Simulation summary

According to r2SCAN, Ca2SbAt (R-3m, #166) has a lattice parameter a of 4.670 Å and a length of lattice vector c of 23.09 Å. At the r2SCAN level, vanadium on the copper site in Cu3AsS4 (P-43m, #215) (1 out of 12) shows a lattice parameter a of 5.306 Å, an average bond length at the dopant site (4 nearest neighbors) of 2.179 Å and a per-atom volume change ΔV/V_0 of 2.683 %. At the PBEsol level, Cr substituting for Sn in Fe3Sn (P63/mmc) (1 in 6) (remark: doubtful) shows a lattice parameter a of 5.295 Å, a length of lattice vector c of 4.206 Å, an average bond length at the dopant site (12 nearest neighbors) of 2.602 Å and a per-atom volume change ΔV/V_0 of -3.260 %. According to r2SCAN, a Ga_Ge center in Na2CdGeSe4 (I-4, #82) (1 out of 4) has a lattice parameter a of 6.796 Å, a length of lattice vector c of 9.812 Å, an average bond length at the dopant site (4 nearest neighbors) of 2.403 Å and a per-atom volume change ΔV/V_0 of -0.990 %. At the r2SCAN level, a B_N center in Ti4SnSiN2 (P-6m2, #187) (1 out of 8) shows a lattice parameter a of 3.069 Å, a length of lattice vector c of 13.19 Å, an average bond length at the dopant site (6 nearest neighbors) of 2.151 Å and a per-atom volume change ΔV/V_0 of 1.279 %. According to HSE06, Cd3Hg2SeTe4 (R3m) has a lattice parameter a of 4.587 Å, a length of lattice vector c of 56.08 Å, a ρ_calc of 6.473 g/cm^3, a nearest-neighbor distance averaged over all atoms of 2.788 Å and a shortest nearest-neighbor distance of 2.686 Å. At the r2SCAN+D3(BJ) level, In5Ga3Te2Se6 (P1) shows a lattice parameter a of 4.005 Å, a b-axis length of 8.753 Å and a length of lattice vector c of 13.82 Å. According to r2SCAN, a Mo_Cr center in Sc2CrIr5B2 (P4/mbm, #127) (1 out of 4) has a lattice parameter a of 9.344 Å, a length of lattice vector c of 3.098 Å, an average bond length at the dopant site (8 nearest neighbors) of 2.636 Å and a per-atom volume change ΔV/V_0 of 0.960 %. At the PBEsol level, an isolated sheet of AuSb2S2 (remark: doubtful: a reported test of magnetic order or of stability may not show what is said of it) shows a lattice parameter a of 3.953 Å and a b-axis length of 6.946 Å. According to r2SCAN, NbMoN2 (P-6m2, #187) has a lattice parameter a of 2.911 Å and a length of lattice vector c of 5.701 Å. According to r2SCAN, a Cl_Te center in La6IrTe2 (P31m, #157) (1 out of 6) has a lattice parameter a of 8.841 Å, a length of lattice vector c of 4.053 Å, an average bond length at the dopant site (9 nearest neighbors) of 3.359 Å and a per-atom volume change ΔV/V_0 of -1.319 %. According to PBEsol, Sn substituting for Zr in CrTi2ZrN4 (P4/mmm) (1 in 4) has a lattice parameter a of 4.289 Å, a length of lattice vector c of 4.307 Å, an average bond length at the dopant site (6 nearest neighbors) of 2.121 Å and a per-atom volume change ΔV/V_0 of 0.137 %. According to r2SCAN, a Hf_Pt center in L12-ordered CoPt3 (1 out of 24) has a lattice parameter a of 3.883 Å, an average bond length at the dopant site (12 nearest neighbors) of 2.757 Å and a per-atom volume change ΔV/V_0 of 0.987 %. At the r2SCAN level, a Bi_Ru center in LaRuSbO6 (P312, #149) (1 out of 6) shows a lattice parameter a of 5.334 Å, a length of lattice vector c of 5.161 Å, an average bond length at the dopant site (6 nearest neighbors) of 2.317 Å and a per-atom volume change ΔV/V_0 of 1.938 %. At the r2SCAN+rVV10 level, NbWS2Se2 (P3m1) shows a lattice parameter a of 3.310 Å and a length of lattice vector c of 25.43 Å. At the HSE06 level, Au substituting for Ti (site 1 of 2) in La4Ti3O12 (R-3) (1 in 6) shows a lattice parameter a of 5.599 Å, a length of lattice vector c of 26.27 Å, an average bond length at the dopant site (6 nearest neighbors) of 2.071 Å and a per-atom volume change ΔV/V_0 of 1.898 %. According to PBEsol, CoAg7 (Fmmm) has a lattice parameter a of 5.739 Å, a b-axis length of 5.721 Å, a length of lattice vector c of 15.58 Å, a ρ_calc of 10.57 g/cm^3, a nearest-neighbor distance averaged over all atoms of 2.785 Å and a mean bond length at the Co site for 12-fold coordination of 2.795 Å. At the HSE06 level, a Cr_Si center in beta-Y2Si2O7 (C2/m, #12) (10% Cr doping) shows a lattice parameter a of 6.862 Å, a b-axis length of 9.018 Å, a length of lattice vector c of 4.766 Å, an average bond length at the dopant site (4 nearest neighbors) of 1.749 Å and a per-atom volume change ΔV/V_0 of 0.816 %. At the PBEsol level, a Ru_Co center in Mn2CoPdNi4 (Pmmm, #47) (1 out of 4) shows a lattice parameter a of 3.571 Å, a b-axis length of 3.602 Å, a length of lattice vector c of 7.098 Å, an average bond length at the dopant site (12 nearest neighbors) of 2.513 Å and a per-atom volume change ΔV/V_0 of 0.775 %. At the r2SCAN level, a Se_Sb center (site 2 of 2) in Ga4As3Sb (Cm, #8) (1 out of 6) shows a lattice parameter a of 7.091 Å, a b-axis length of 4.093 Å, a length of lattice vector c of 26.82 Å, an average bond length at the dopant site (4 nearest neighbors) of 2.565 Å and a per-atom volume change ΔV/V_0 of -0.145 %. According to r2SCAN, Ag substituting for Cu (site 2 of 2) in Cu2GaAlS2Se2 (C2) (1 in 10) has a lattice parameter a of 7.759 Å, a b-axis length of 10.81 Å, a length of lattice vector c of 5.464 Å, an average bond length at the dopant site (4 nearest neighbors) of 2.553 Å and a per-atom volume change ΔV/V_0 of 1.395 %. According to r2SCAN, a Sc_Hf center in HfCoGe2 (P4/nmm, #129) (1 out of 8) has a lattice parameter a of 3.779 Å, a length of lattice vector c of 8.771 Å, an average bond length at the dopant site (12 nearest neighbors) of 2.868 Å and a per-atom volume change ΔV/V_0 of 0.289 %. According to r2SCAN, Ba2Ti6O13 (C2/m) has a lattice parameter a of 14.97 Å, a b-axis length of 3.949 Å and a length of lattice vector c of 9.092 Å. At the r2SCAN level, Cr substituting for Fe (next to 4 Fe, 2 Pd and 6 Pt) in Fe5Pt4Pd (P2/m) (1 in 20) shows a lattice parameter a of 4.608 Å, a b-axis length of 2.747 Å, a length of lattice vector c of 11.07 Å, an average bond length at the dopant site (12 nearest neighbors) of 2.719 Å and a per-atom volume change ΔV/V_0 of 0.422 %. At the r2SCAN level, Ag2CuAsSe4 (C2, #5) shows a lattice parameter a of 8.444 Å, a b-axis length of 10.91 Å, a length of lattice vector c of 5.971 Å, a ρ_calc of 5.717 g/cm^3, a nearest-neighbor distance averaged over all atoms of 2.453 Å and a mean bond length at the As site for 4-fold coordination of 2.395 Å. According to r2SCAN, Te substituting for As (site 1 of 3) in Ga8PAs7 (Fmm2) (1 in 21) has a lattice parameter a of 8.041 Å, a b-axis length of 16.04 Å, a length of lattice vector c of 11.35 Å, an average bond length at the dopant site (4 nearest neighbors) of 2.697 Å and a per-atom volume change ΔV/V_0 of 2.124 %. According to PBEsol, La3CoSn (Pm-3m) has a lattice parameter a of 5.209 Å. According to PBEsol, a thin film exposing the (10-11) face of Ba2Sr7 (t_film ≈ 10 Å, surface ∥ parent {811}_cubic) has a lattice parameter a of 6.683 Å, a b-axis length of 27.11 Å, a nearest-neighbor distance averaged over all atoms of 4.001 Å and an out-of-plane distance between the outermost atoms of 9.855 Å. According to r2SCAN, Sn5Ge7 (P3m1) has a lattice parameter a of 4.266 Å and a length of lattice vector c of 21.22 Å. According to r2SCAN, MoPt6Pd (P4/mmm, #123) has a lattice parameter a of 3.936 Å, a length of lattice vector c of 7.838 Å, a ρ_calc of 18.78 g/cm^3, a nearest-neighbor distance averaged over all atoms of 2.748 Å and a mean bond length at the Mo site for 12-fold coordination of 2.752 Å. According to r2SCAN, a S_Te center in Pd3Te4 (Fd-3m, #227) (12.5% S doping) has a lattice parameter a of 11.10 Å, an average bond length at the dopant site (4 nearest neighbors) of 2.472 Å and a per-atom volume change ΔV/V_0 of -4.039 %. At the PBEsol level, a thin film exposing the (10-10) face of NiGe (thickness ≈ 10 Å) shows a lattice parameter a of 3.909 Å, a b-axis length of 4.945 Å, a nearest-neighbor distance averaged over all atoms of 2.394 Å and an out-of-plane distance between the outermost atoms of 8.524 Å.